Simulation summary

Ru2YP2 (space group #139) by HSEsol => lowest Γ-point phonon frequency excluding acoustic modes (imaginary reported as negative) 101.5 cm^-1
ZnAgAu2 (space group #123) by MACE-MPA-0 (machine-learned potential) => lowest Γ-point phonon frequency excluding acoustic modes (imaginary reported as negative) 56.02 cm^-1
N2Te3O (space group #9) by r2SCAN+D3(BJ) => lowest Γ-point phonon frequency excluding acoustic modes (imaginary reported as negative) 46.62 cm^-1
Pd2Nb5Hf (space group #71) by r²SCAN => lowest Γ-point phonon frequency excluding acoustic modes (imaginary reported as negative) 64.93 cm^-1
ordered Mg0.75Hg0.25Te (space group #215), -1.5% uniaxial strain along [001] by HSE06 => lowest Γ-point phonon frequency excluding acoustic modes (imaginary reported as negative) 35.29 cm^-1
InAuS2 (space group #115) by SOGGA => lowest Γ-point phonon frequency excluding acoustic modes (imaginary reported as negative) -32.80 cm^-1
Cu2ZrGe (space group #194) by GGA-PBEsol => lowest Γ-point phonon frequency excluding acoustic modes (imaginary reported as negative) 98.05 cm^-1, phonon-induced electrical resistivity parallel to the basal plane at 300 K 32.37 μΩ·cm, phonon-limited electrical resistivity ρc at 300 K 45.87 μΩ·cm, electron-phonon interaction constant lambda 0.152, electron mean free path at 300 K 14.86 nm
Pd2CuAu (space group P4/mmm) by PET-OMat-S (machine-learned potential) => lowest Γ-point phonon frequency excluding acoustic modes (imaginary reported as negative) 93.13 cm^-1
GaY4Si3 (space group #8) by HSE06 => lowest Γ-point phonon frequency excluding acoustic modes (imaginary reported as negative) 110.2 cm^-1
TiKF5 (space group #71), on the lattice of KZrF5 by r2SCAN+D3(BJ)-ATM => lowest Γ-point phonon frequency excluding acoustic modes (imaginary reported as negative) -256.3 cm^-1, average high-frequency dielectric constant 1.943, mean long-wavelength refractive index 1.394
CdI2-type germanium diiodide (space group #164), +1.5% biaxial strain in the (0001) plane by rVV10 => lowest Γ-point phonon frequency excluding acoustic modes (imaginary reported as negative) 54.67 cm^-1
ordered Ca2NCl0.5I0.5 (space group #166) by PET-OMat-S (machine-learned potential) => lowest Γ-point phonon frequency excluding acoustic modes (imaginary reported as negative) 62.09 cm^-1, mean κ_lat (T = 300 K) 3.430 W m⁻¹ K⁻¹, lattice thermal conductivity perpendicular to the c axis at 300 K 4.471 W m⁻¹ K⁻¹, c-axis κ_lat at 300 K 1.349 W m⁻¹ K⁻¹, isotropic average of the lattice thermal conductivity tensor at 300 K in the absence of isotopic disorder 3.463 W m⁻¹ K⁻¹
wurtzite MnO (space group P63mc) by SevenNet-0 (machine-learned potential) (remark: not the ground state) => lowest Γ-point phonon frequency excluding acoustic modes (imaginary reported as negative) 93.20 cm^-1
SnPb3S4 (space group #166), +2.4% biaxial strain in the (0001) plane by BEEF-vdW => lowest Γ-point phonon frequency excluding acoustic modes (imaginary reported as negative) -74.31 cm^-1
TaLaTe4 (space group #36) by MACE-MPA-0 (machine-learned potential) => lowest Γ-point phonon frequency excluding acoustic modes (imaginary reported as negative) 14.21 cm^-1
NiYB2 (space group #38), +1.5% uniaxial strain along [100] by r²SCAN => lowest Γ-point phonon frequency excluding acoustic modes (imaginary reported as negative) 143.1 cm^-1
Cd2B (space group #164), on the lattice of Mg2B by GGA-PBEsol => lowest Γ-point phonon frequency excluding acoustic modes (imaginary reported as negative) 32.09 cm^-1
Sr2BaSb2 (space group #164) by GGA-PBEsol => lowest Γ-point phonon frequency excluding acoustic modes (imaginary reported as negative) 66.37 cm^-1
CuZr2Hf (space group #123) by HSE06 => lowest Γ-point phonon frequency excluding acoustic modes (imaginary reported as negative) 99.05 cm^-1
MnGaSi (space group I4/mmm) by SevenNet-0 (machine-learned potential) => lowest Γ-point phonon frequency excluding acoustic modes (imaginary reported as negative) 66.50 cm^-1
BiAuNaRb (space group #40) by r2SCAN+D4 => lowest Γ-point phonon frequency excluding acoustic modes (imaginary reported as negative) 27.53 cm^-1
CuRb2Cs3Sb2 (space group #166) by r2SCAN+D3(BJ)-ATM => lowest Γ-point phonon frequency excluding acoustic modes (imaginary reported as negative) 34.29 cm^-1, average high-frequency dielectric constant 6.084, mean long-wavelength refractive index 2.467
chalcopyrite zinc silicon nitride by PET-OMAD-S (machine-learned potential) => lowest Γ-point phonon frequency excluding acoustic modes (imaginary reported as negative) 167.6 cm^-1
PdCu2 (space group C2/m), +2.4% uniaxial strain along [100] by MACE-MPA-0 (machine-learned potential) => lowest Γ-point phonon frequency excluding acoustic modes (imaginary reported as negative) 99.23 cm^-1
ZnNiCoZr (space group #216), +1% uniaxial strain along [111], other dimensions held by HSE06 => lowest Γ-point phonon frequency excluding acoustic modes (imaginary reported as negative) 158.1 cm^-1
NbPtSe4 (space group #10) by HSE06+D3(BJ) => lowest Γ-point phonon frequency excluding acoustic modes (imaginary reported as negative) -125.0 cm^-1
antiperovskite SnBa3O (space group #221) by optB88-vdW => lowest Γ-point phonon frequency excluding acoustic modes (imaginary reported as negative) 47.31 cm^-1
ordered ScP0.25Sb0.75 (space group #65) by PET-OMat-S (machine-learned potential) => lowest Γ-point phonon frequency excluding acoustic modes (imaginary reported as negative) 75.26 cm^-1
Zn2Nb (space group #139) by r²SCAN => lowest Γ-point phonon frequency excluding acoustic modes (imaginary reported as negative) 155.9 cm^-1
AlGa2B2Sb5 (space group #160) by GGA-PBEsol => lowest Γ-point phonon frequency excluding acoustic modes (imaginary reported as negative) 33.94 cm^-1
WMo2 (space group P-1) by PET-MAD-S 1.6 (machine-learned potential) => lowest Γ-point phonon frequency excluding acoustic modes (imaginary reported as negative) 99.72 cm^-1
Ni3PtO6 (space group #146), +2% biaxial strain in the (0001) plane by GGA-PBEsol => lowest Γ-point phonon frequency excluding acoustic modes (imaginary reported as negative) 172.3 cm^-1